compound, symmetry, system, theory, calculated energy band gap [eV]
BeLi2Cl4, I-42m, on the lattice of BeLi2Br4, WC, 5.52
rhombohedral NaGeCl3, #161, -, DD-r²SCANH, 6.42
trigonal WHfVC3, #164, -, HISS+SOC, 0.00
Be2Zn2TeSe3, Pm, -, DFT-HSE06, 2.33
hexagonal Ga3Pd2Sc3Si, #189, at the lattice parameters of Sc3Pd2Al3Si, DFT-HSE06, 0.00
Mo2AlRh, I4/mmm, -, DFT (LDA), 0.00
monoclinic HgLiBr3, #12, (001) in-plane biaxial strain of +0.5%, sX-LDA, 2.72
tetragonal Ga2GeSe, #122, under 4 GPa, DFT-HSE06, 1.51